First-principles data

formula	space group	case	theory	a_iso(¹⁷O) [MHz]	axial component of the ¹⁷O hyperfine tensor, (A∥ − A_iso)/2 [MHz]	e²qQ/h for ¹⁷O [MHz]	site spin magnetisation (Voronoi-cell integration) [electrons]
monoclinic hafnia	P2₁/c	Ti substituting for Hf adjacent to interstitial F, charge -2, spin 1/2, about C1 symmetry, nucleus: O with 1 Ti at 1.99 Å and 2 Hf at 2.01 to 2.02 Å, 1.99 Å from the atom with the most spin	PBEsol on HSE06 geometries	5.24	-2.25	1.79	0.019